Simulation summary

the gas-phase reaction Ru(C2H5)Cp(CO)2 + Si(CH3)(OSiH3)3 → Ru(C2H5)(CH3)(CO)2 + Si(OSiH3)3(cyclo[CHCHCHCHCH]), second reactant: a molecular model of a methyl; surface modeled: a low-k organosilicate by transition-state theory with Eckart tunneling on PW6B95-D3(BJ)//ωB97X-D3(BJ) (remark: not checked against measurements; another of the model's groups binds in the highest saddle, which may lie too low; part of the path wasn't followed, so the barrier may be higher) => log₁₀ of the second-order rate constant (cm³ molecule⁻¹ s⁻¹) in the infinite-pressure limit at 100 °C -53.9, log₁₀ of the second-order rate constant (cm³ molecule⁻¹ s⁻¹) in the infinite-pressure limit at 200 °C -46.2, log₁₀ of the second-order rate constant (cm³ molecule⁻¹ s⁻¹) in the infinite-pressure limit at 300 °C -41.1, log₁₀ of the second-order rate constant (cm³ molecule⁻¹ s⁻¹) in the infinite-pressure limit at 400 °C -37.5
Si–N bond cleavage in the silicon nitride cluster model Si(OH)3-NHSi(OH)3 by F⁻ with NH4⁺ in aqueous solution, 3 further explicit waters, etchant at 1 mol/L, its parts already together, associative path by ωB97M-V/SMD//B3LYP-D4 (remark: this method missed its lab check) => product-complex free energy at 25 °C, referenced to the free reactants -21.6 kJ/mol
Ni_5 cluster supported on a MoTe<sub>2</sub> monolayer, unreacted with the surface by PBEsol (remark: the same calculation in r2SCAN+rVV10 missed its lab check; an atom lies within the surface; rests on an intact structure that is metastable against reacting with the surface; the flat form isn't level) => energy difference between heaped or upright and flat-lying structures (former minus latter) -0.57 eV
reaction Pt(CH3)2(Cp)* → Pt(CH3)(Cp)* + CH3* on Pt(111) by RPBE//rev-vdW-DF2 (remark: an adsorbate's ring lies on the surface, and has nearly left its metal) => intrinsic activation energy of the surface step, from the adsorbed reactant 0.82 eV
InGaZnO<sub>4</sub> quenched into the amorphous state at 3 K ps⁻¹, Zn atom (bonded to 5 O at 1.91 to 2.43 Å), defect-free, quenched sample 6 by HSE06 on r²SCAN geometries (remark: such values missed their lab check; a learned potential made the glass) => ⁶⁷Zn quadrupolar coupling constant C_Q -34.5 MHz
amorphous oxide of Ga and Zn in the atomic ratio 2:1, Zn atom (bonded to 4 O at 1.91 to 2.05 Å), defect-free, quenched sample 4 by r2SCAN (remark: such values missed their lab check; a learned potential made the glass; the sign means little, as η is near 1) => ⁶⁷Zn quadrupolar coupling constant C_Q -16.2 MHz, quadrupolar asymmetry 0.94
beta-Si<sub>3</sub>N<sub>4</sub> in P6<sub>3</sub>/m, Ge–Mg defect pair (GeSi–MgSi), charge -1, spin 1/2, about Cs symmetry, nucleus: Si with 4 N at 1.73 to 1.74 Å, 3.31 Å from the atom with the most spin, mean of 2 alike by r²SCAN on HSE06 geometries => Voronoi atomic spin population ρ 0.000 electrons
GeSe<sub>2</sub> in non-crystalline form, reaction Se-Se + HCl → Se-Cl + H-Se of one molecule with one Se-Se bond, at one 2.34 Å bond picked for a low transition state and for a low product, with the attacked Se bonded to 1 Se and 1 Ge, and the leaving Se to 1 Se and 1 Ge at an angle of 101° to the bond by PBE0-D3(BJ) on r²SCAN+rVV10 geometries (remark: not checked against measurements; a learned potential made the glass; counted from a lower form of the glass) => relative energy ΔE of the reactant complex (free gas + empty glass = 0) -0.46 eV
Ir in Fm-3m, cleavage fracture on a (111) plane decorated with Pt_Ir substitutional defects, 3.91 Pt per nm² or 1 per 4 primitive cells of the plane, neutral cell, cut between atomic planes 2.22 Å apart by r2SCAN (remark: not checked against measurements) => relaxed W<sub>sep</sub> (total for the two surfaces) 4.67 J m-2
polar orthorhombic (Pca21) ZrO2 with Sc on 6.25% of the cation sites and V on 6.25% of the cation sites, stress-free, one quasi-random Zr28Sc2V2O64 cell, uniform polarization reversal through the tetragonal structure by r²SCAN+rVV10 => volume per cation site (TS) 33.88 Å³, computed bandgap energy (at the transition state) 2.50 eV
S diffusion along the coincidence interface of Rh(111) with N-terminated wurtzite AlN(000-1), matched at 4:3 surface cells, rotated by 30°, AlN strained by -0.1% and -0.1% by PBEsol (remark: the same calculation in r2SCAN missed its lab check; an idealized interface; may depend on the cell's width) => energy of substitutional S paired with an Rh-site vacancy, relative to the lowest-energy S state there 0.27 eV
bare (110)-oriented In<sub>0.5</sub>Ga<sub>0.5</sub>As surface, recoil ejection of In from the surface, kick 25° from the outward normal at a random open azimuth to the In atom, which has 3 In-As bonds to the surface and lies 0.71 Å below the highest atom, 1.46 nm² cell at 0 K, one trajectory after a recoil of 6.46 eV by r²SCAN molecular dynamics => height of the In atom above its initial position at 160.41 fs 3.55 Å, height of the In atom above its initial position at 194.37 fs 4.07 Å, height of the In atom above its initial position at 231.06 fs 4.55 Å, height of the In atom above its initial position at 269.48 fs 5.02 Å
reaction Cu(dmap)2* + H* → Cu(dmap)* + Hdmap* on Al/Cu-terminated θ-CuAl2(101), Hdmap: 1-dimethylamino-2-propanol, dmap: 1-dimethylamino-2-propoxide by r²SCAN+rVV10//rev-vdW-DF2 (remark: the same calculation in rev-vdW-DF2 missed its lab check; a bond is so stretched that an adsorbate may be little more than its pieces; the barrier may be far too high, as the path may not begin at the reactant's lowest pose; only an estimate, as no saddle converged) => E<sub>a</sub> relative to separately adsorbed reactants 0.79 eV
F_i in a-Ga-Zn-O (Ga:Zn = 1:1), at a site where it rests at charge -1 as a fluoride ion, with F bonded to Ga at 1.88 Å, Zn at 2.14 Å, Fermi level at the conduction band minimum, against ½F2 by DD-PBE0 (remark: a learned potential made the glass; not checked against measurements; one site in one model) => E<sub>f</sub> (q = -1) -4.16 eV
O-site vacancy in 5:1 In:Mg amorphous oxide (cation atomic ratio) by HISS (remark: a learned potential made the glass; not checked against measurements) => std. dev. over sites of the lowest single-hop barrier for the vacancy to move, charge +2 0.37 eV
amorphous SiO<sub>2</sub> with 4.1 OH/nm², band of the Si-O stretch of O bonded to Hf and Si (mixed with the antisymmetric Hf-O stretch of O bonded to Hf and Si; the 2nd highest in wavenumber of 3 such; one mode per cell) at the reacting site after the step O-H* + (O)2HfCl2* → (O)3HfCl* + HCl (earlier: HfCl4 binds at O-H and loses Cl as HCl, then the grafted group loses Cl as HCl to another O-H), 1.5 nm² cell by r²SCAN+rVV10 (remark: one small patch, and a learned potential made the glass; the product may have lower forms) => participation of the named motion in the band 74 %
AbbA BaaB bilayer of GaSe-type In<sub>2</sub>SeTe with an Se/Se interface, atomic planes Te-In-In-Se-Se-In-In-Te from the bottom, sites lettered from the bottom, anions in capitals by HSE06 on r²SCAN+rVV10 geometries (remark: not checked against measurements) => computed bandgap energy 1.59 eV
HfZrO4 in Pc, W on Hf's site next to Y on Zr's site, polar orthorhombic phase, Hf and Zr in alternate (001) planes, charge -1, spin 1, about C1 symmetry, nucleus: Y with 8 O at 2.18 to 3.06 Å, part of the defect, 3.74 Å from the atom with the most spin by PBEsol on HSE06 geometries (remark: hardly checked against measurements for such a metal; the isotropic part lacks core polarization) => ⁸⁹Y Fermi contact coupling a<sub>iso</sub> -0.42 MHz, A<sub>dip</sub>(⁸⁹Y) (A∥ = A<sub>iso</sub> + 2A_dip) -0.11 MHz
zinc-blende GaAs in F-43m, Au-for-Ga substitution (AuGa), net spin 1 μB at charge -1 and 0 μB at charge -2 by DD-r²SCAN (remark: from an extrapolated curve; such barriers missed their lab check, and real ones can be far lower) => ΔE<sub>b</sub> for hole capture, q = -2 (classical, from potential energy curves along the configuration coordinate) 1.05 eV
rutile TiO2 in P42/mnm, Pt on Ti's site, charge +1, spin 1/2, about C1 symmetry, nucleus: Pt with 6 O at 1.90 to 1.99 Å, part of the defect, 1.9 Å from the atom with the most spin by PBEsol on HSE06 geometries (remark: transition-metal guests' couplings missed their lab check; the orbital term is left out, and may be large) => axial hyperfine parameter b for platinum-195 (defined by A∥ = a + 2b) -143 MHz
m-ZrO<sub>2</sub>, Al–Ga defect pair (AlZr–GaZr), charge -1, spin 1/2, about C1 symmetry, nucleus: O with 1 Al at 1.94 Å and 1 Zr at 2.23 Å, with the most spin by r²SCAN on HSE06 geometries (remark: this charge is never the stable one) => nuclear quadrupole coupling constant of ¹⁷O -12.7 MHz, Voronoi atomic spin population ρ 0.755 electrons
O-deficient site (V_O) with added N close to the a-HfO<sub>2</sub>/a-InGa<sub>3</sub>Zn<sub>2</sub>O<sub>8</sub> interface, 1.4 Å into the amorphous InGa3Zn2O8 from interface 1 by r2SCAN (remark: one site in one model; the glass itself may hold the carrier; the defect moves or rebonds away from this site; a nearby site is lower; a lower state of another sort isn't counted; includes a wider rearrangement of the stack; an unsure charge correction; the same calculation in HSE06 missed its lab check) => thermodynamic charge-state transition energy (+3/+1) measured from the valence band top of amorphous InGa<sub>3</sub>Zn<sub>2</sub>O<sub>8</sub> 1.63 eV
Ru(0001) with a (2×2) O adlayer at quarter-monolayer coverage in hcp hollows, band of the symmetric Ru-N stretch of N bonded to two C and two Ru (mixed with the motion of the slab's own bonds; skeletal bend at N bonded to two C and two Ru; one mode per cell) at the reacting site after the step Ti(NMe2)4 → Ti(NMe2)3* + NMe2*, 1.0 nm² cell by r²SCAN+rVV10 (remark: not checked against measurements; the product may have lower forms) => surface-normal component of the infrared intensity per cell 0.2 km/mol
α-AlF<sub>3</sub>(11-20) slab, ligand transfer F* + Hhfac → hfac* + HF, which hands hfac to a top Al atom (originally bonded to 5 F), 1.39 nm² cell by transition-state theory on RPBE//r²SCAN+rVV10 (remark: r2SCAN+rVV10 missed its lab check on barriers) => log10 of the rate constant (s⁻¹) from the adsorbed state at 150 °C -1.0, log10 of the rate constant (s⁻¹) from the adsorbed state at 250 °C 1.9, log10 of the rate constant (s⁻¹) from the adsorbed state at 350 °C 3.8